DFT results

Formula, Space group, Case, Theory, Result
Zr2Be2Hg, Cmmm, spin-orbit: if heavy, "the bands' velocities (r2SCAN, with PBEsol's spin-orbit correction)", "Drude plasma frequency from r2SCAN, SOC-corrected where applicable 3.33 eV"
Sr3AgZn, "P21/m, no. 11", -, DFT-PBEsol, formation energy per atom -0.2 eV atom⁻¹
PtTeBr2, "P-1, no. 2", (11-1)-oriented surface, r2SCAN+rVV10, surface energy 0.3 J m-2
Sc6Bi5Te, C2/m, -, DFT-r2SCAN, bulk modulus B 64 GPa
Ag2HgGeSe4, I-42m, temperature: 600, Boltzmann equation in the hybrid HSE06, average phonon linewidth as a percentage of frequency at 600 K from a BTE calculation at the HSE06 level 20.53 %
Cu2AsS3, "Cmc21, no. 36", -, DFT-r2SCAN, G-modulus 17 GPa; modulus of elasticity in tension 47 GPa
Sc4GeTe3, Cmmm, -, DFT-PBEsol, mass density 5.61 g cm⁻³; signed distance to the hull of all other phases (positive above) 13 meV/atom; D(E_F) 0.47 per eV per atom
BaIn4Se7, "Pmn21, no. 31", -, "AMSET without the carriers' screening of phonons (r2SCAN's bands fitted to HSE06's, with spin-orbit coupling)", "hole mobility at 900 K (AMSET) 1 cm2/V·s; p-type PF_max (AMSET, 900 K) 1.6 μW/(cm K²); S (AMSET, p = 10¹⁹ cm⁻³, T = 900 K) 492 uV/K; dimensionless figure of merit at 900 K, optimized over hole concentration, for an assumed phonon thermal conductivity 0.13; μ_h (AMSET, 900 K, second-best axis) 0.0 cm2/V·s; intrinsic hole–polar-phonon scattering rate at 900 K 1007.2 per ps"